{"compound": "Sn4ZnNi2", "space_group": "C2/m", "method": "LDA", "calculated electronic band gap [eV]": 0.00}
{"compound": "AuLa2(001) surface", "space_group": "Pnma", "system": "4.7 Å thick layer", "method": "SG4", "remark": "doubtful: it includes the strain energy of another functional's geometry", "surface formation energy [J/m^2]": 0.84}
{"compound": "SnZnCa(110) surface", "space_group": "F-43m", "system": "11.7 Å thick layer", "method": "GGA-PBEsol", "calculated electronic band gap [eV]": 0.00}
{"compound": "diphosphorus trisulfide", "space_group": "Pmn21", "system": "two-dimensional structure, number of layers: 2", "method": "LDA", "calculated lowest direct bandgap [eV]": 2.418}
{"compound": "BaAuGa2", "space_group": "Cmcm", "system": "(001) surface, 7.2 Å film", "method": "r²SCAN", "work function φ [eV]": 2.96}
{"compound": "VCuRb2S4", "space_group": "Fddd", "system": "substitutional tin impurity at the vanadium site, 1 out of 4", "method": "HISS", "calculated largest gap near EF [eV]": 1.490, "calculated ε(lowest unoccupied) − ε(highest occupied) [eV]": 1.235, "net spin magnetic moment per cell [Bohr magnetons]": 1, "max. atomic spin moment ms [Bohr magnetons]": 0.456}
{"compound": "Nb3MoS7Se", "space_group": "R3m", "method": "LDA", "density of states N(E) averaged over approximately EF ± 0.4 eV [states/eV per atom]": 0.563}
{"compound": "BiGa2Mg4SbN8", "space_group": "Pm", "method": "PET-OMAD-S+D3(BJ) (machine-learned potential)", "vt (polycrystal) [km/s]": 3.384, "Debye temperature from elastic wave velocities [K]": 478.6}
{"compound": "HfTiS3Se", "space_group": "P1", "method": "r2SCAN+D3(BJ)", "cell volume per atom [Å^3/atom]": 21.3}
{"compound": "gallium tantalate(001) surface", "space_group": "C2/m", "system": "12.8 Å thick layer", "method": "SOGGA", "surface formation energy [J/m^2]": 0.54}
{"compound": "Mg9Si5", "space_group": "P63/m", "system": "substitutional arsenic impurity at the silicon site (site 1 of 3), 1 out of 10", "method": "MN15-L", "density of states N(E) averaged over approximately EF ± 0.4 eV [states/eV per atom]": 0.222}
{"compound": "Sn4Pd2Sb", "space_group": "R-3m", "method": "GGA-PBEsol", "lowest Γ-point phonon frequency excluding acoustic modes (imaginary reported as negative) [1/cm]": 38.37}
{"compound": "Zr4NS", "system": "(110) film, about 8 Å thick ({100} on the underlying tetragonal axes), with O for the outermost S", "method": "HSE", "calculated electronic band gap [eV]": 0.00}
{"compound": "NiZn3O4", "space_group": "Cmmm", "method": "RPA@r2SCAN", "remark": "not the ground state", "E_form [eV/atom]": -1.51}
{"compound": "Rh2NiAl4", "space_group": "R-3m", "system": "(10-11) surface, 14.1 Å film", "method": "r2SCAN+rVV10", "surface formation energy [J/m^2]": 2.32}
{"compound": "Mo8W2Ta(110) surface", "space_group": "C2/m", "system": "8.3 Å thick layer", "method": "HSE12s", "work function φ [eV]": 4.11}
{"compound": "Zn8Ca3Sr", "space_group": "P3m1", "system": "neutral hydrogen interstitial defect, periodic cell with 36 atoms", "method": "GGA-PBEsol", "density of states N(E) averaged over approximately EF ± 0.4 eV [states/eV per atom]": 0.450}
{"compound": "Co3Pt2NiSi3", "space_group": "P3m1", "method": "r²SCAN", "elastic tensor component C33 [GPa]": 298.9, "elastic tensor component C44 [GPa]": 97.88, "VRH Poisson's ratio": 0.327, "polycrystalline longitudinal sound velocity [km/s]": 5.675, "vt (polycrystal) [km/s]": 2.878, "Debye temperature from elastic wave velocities [K]": 407.6}
{"compound": "MoRh2O6(001) surface", "space_group": "P42/mnm", "system": "13.5 Å thick layer", "method": "HISS", "remark": "doubtful", "calculated electronic band gap [eV]": 0.97}
{"compound": "In2TeSe", "space_group": "P63mc", "system": "sheet, 1 layer", "method": "rev-vdW-DF2", "orientationally averaged effective hole mass (harmonic average) [mₑ]": 0.223}
{"compound": "Sn5Sc2Ge", "space_group": "Amm2", "method": "PET-MAD-S 1.6 (machine-learned potential)", "cell volume per atom [Å^3/atom]": 24.3}
{"compound": "Mg2PtAg3O6", "system": "(010) film, about 14 Å thick ({11-20} on the underlying hexagonal axes), with Ca for the outermost Mg", "method": "HISS", "work function φ [eV]": 4.52}
{"compound": "Pd2BaP4", "space_group": "I4/mmm", "method": "r²SCAN", "density of states N(E) averaged over approximately EF ± 0.4 eV [states/eV per atom]": 0.275}
{"compound": "MnN", "space_group": "I4/m", "system": "(110) surface, 15.8 Å film", "method": "HSE", "remark": "doubtful: it includes the strain energy of another functional's geometry", "surface formation energy [J/m^2]": 0.93}
{"compound": "SrCr2P2", "space_group": "I4/mmm", "system": "La substituting for Sr, 1 in 5", "method": "GGA-PBEsol", "density of states N(E) averaged over approximately EF ± 0.4 eV [states/eV per atom]": 0.722, "net spin magnetic moment per cell [Bohr magnetons]": 0.000, "max. atomic spin moment ms [Bohr magnetons]": 1.397}
{"compound": "TlSe-type GaInTe2", "method": "GGA-PBEsol", "Hill-averaged shear modulus GH [GPa]": 19.44, "E_Hill [GPa]": 48.09, "elastic tensor component C11 [GPa]": 47.07, "elastic tensor component C12 [GPa]": 16.60, "elastic tensor component C13 [GPa]": 19.81, "elastic tensor component C33 [GPa]": 74.58}
{"compound": "AlAgLa4", "space_group": "P4/mmm", "method": "r2SCAN+rVV10", "density of states N(E) averaged over approximately EF ± 0.2 eV [states/eV per atom]": 1.036}
{"compound": "Ni2Ti2HfSi3", "space_group": "Pm", "system": "substitutional manganese impurity at the nickel site (5-fold site), 1 out of 8", "method": "HSE", "substitution energy [eV]": 1.80}
{"compound": "MgAgAs-type PtTiGe", "system": "substitutional zinc impurity at the titanium site, 1 out of 8", "method": "HSE", "remark": "doubtful: it includes the strain energy of another functional's geometry", "substitution energy [eV]": 2.95}
{"compound": "CaBe2Ge2-type Pd2SrSb2(100) surface", "system": "11.6 Å thick layer", "method": "GGA-PBEsol", "work function φ [eV]": 4.03}
{"compound": "Sb6SeTe8", "space_group": "C2/m", "system": "two-dimensional structure, number of layers: 2", "method": "r2SCAN+rVV10", "electron affinity [eV]": 4.33}
{"compound": "Pd8GaGe2", "space_group": "Immm", "system": "(001) surface, 11.6 Å film", "method": "r2SCAN+SOC", "calculated electronic band gap [eV]": 0.00}